Simulation summary

We ran transition-state theory on HSE06-D3(BJ)//r²SCAN+rVV10 on the reaction Ga(CH3)2* → GaCH3* + CH3* (decomposition of an adsorbed fragment; the group's CH3 moves to a surface Ga atom that is bonded to its site, and its Ga atom bonds to a surface As atom that is two bonds from its site) at two bonded surface atoms (Ga-CH3 and As-Ga(CH3)2) on otherwise clean GaAs(110) surface (A = 1.35 nm² per surface cell) (remark: r2SCAN+rVV10 missed its lab check on barriers; a lower path may exist) and found that its log10 of the rate constant of crossing the barrier in s⁻¹ (400 °C) is 7.5, its log10 of the rate constant of crossing the barrier in s⁻¹ (550 °C) is 8.4 and its log10 of the rate constant of crossing the barrier in s⁻¹ (700 °C) is 9.1. We ran collision-limit rate theory on ωB97M-V//ωB97X-D3(BJ) on RhCl(CO)2 + HN(CH3)2 → Rh(N(CH3)2)(CO)2 + HCl (protonolysis, gas phase) (remark: this method missed its lab check on rates; no saddle was found, and the real rate may be far lower; the pair may be trapped as a complex) and found that its log10 of an upper bound on the reaction probability per collision (100 °C, high-pressure limit) is -11.9, its log10 of an upper bound on the reaction probability per collision (200 °C, high-pressure limit) is -9.7, its log10 of an upper bound on the reaction probability per collision (300 °C, high-pressure limit) is -8.3 and its log10 of an upper bound on the reaction probability per collision (400 °C, high-pressure limit) is -7.3. We ran r2SCAN on S at a vacancy trap on the Si sublattice of nickel silicide NiSi (space group Pnma) (6 Ni and 2 Si around the S atom, energy to form the vacancy counted, S2 gas as the S source, removed Si placed in a pure Si reservoir) (remark: not checked against measurements) and found that its solution energy (without zero-point energy) is 0.49 eV and its solution energy (with zero-point energy) is 0.52 eV. We ran HSE06 on r²SCAN+rVV10 geometries on polar orthorhombic (Pca21) HfO2 with Ni on 6.25% of the cation sites and compensating vacancies on 3.12% of the O sites (stress-free, one quasi-random Hf30Ni2O62 cell, uniform polarization reversal with oxygen crossing the cation planes, through Pbcm) (remark: not checked against measurements) and found that its switching barrier is 197.8 meV per formula unit. We ran TASK on r²SCAN geometries on monoclinic β-Ga2O3 (C2/m) with 8.33% of the Ga atoms replaced by Sc (3.2×10²¹ cm⁻³) (ordered array of neutral impurities, 6 nearest-neighbor O, pure host's r2SCAN lattice, spin-orbit coupling neglected) (remark: not checked against measurements) and found that its shift of the valence band edge on doping (aligned at the host's cores) is -0.049 eV, its spectral weight kept by the valence band edge is 97 %, its share of the valence band edge on Sc is 0.2 %, its shift of the conduction band edge on doping (aligned at the host's cores) is 0.272 eV, its spectral weight kept by the conduction band edge is 93 % and its share of the conduction band edge on Sc is 1.1 %. We ran RPBE//rev-vdW-DF2 on carbon adatom on the (111) surface of iridium (remark: the same calculation in rev-vdW-DF2 missed its lab check) and found that its formation energy (against CH4(g) and H2(g)) is 1.74 eV. We ran PBE0-D3(BJ) on the gas-phase reaction PdCp(allyl) + HF → PdCpF + propene (remark: not checked against measurements; the saddle lies below the separated products; the products need a change of spin; the barrier from the reactants' complex may be much higher) and found that its activation enthalpy at 298 K (one step, from separated reactants) is 76.0 kJ/mol and its activation entropy at 298 K and 1 bar (one step, from separated reactants) is -135 J/(mol K). We ran r²SCAN+rVV10 on AlMe2Cl adsorbed on AlN(10-10), with one NH2 on each top Al and one H on each top N (undissociated, 1.08 molecules/nm²) and found that its deformation energy of the surface is 0.76 eV, its deformation energy of the adsorbate is 0.66 eV, its interaction energy of the deformed adsorbate and surface is -3.23 eV and its nonlocal dispersion term of the adsorption energy is -0.38 eV.